DFT results

Compound	Space group	Case	Method	Result
LuGdO$_{4}$	Cm	-	DFT-PBEsol	harmonic mean of the directional hole effective masses 2.216 m_e; largest local magnetic moment (spin contribution) 6.766 μ_B
Ti$_{2}$NiGa	P4/mmm	-	DFT-PBEsol	orientation-averaged ρλ product 10.26 10⁻¹⁶ Ω m²; ρλ perpendicular to the c-axis 9.449 10⁻¹⁶ Ω m²; polycrystalline Poisson's ratio ν (Hill average) 0.316; v$_{L}$ (polycrystal) 5.847 km s⁻¹; polycrystalline transverse sound velocity 3.034 km s⁻¹; Debye temperature (elastic) 419.5 K
FeCoAl2	Fm-3m	at 10 GPa	PET-OMAD-S (machine-learned potential)	bulk elastic modulus 228 GPa
Ga$_{2}$Se$_{2}$S	Cm	-4.5% (100) biaxial strain	HSE06+D3(BJ)	calculated band-gap energy 1.70 eV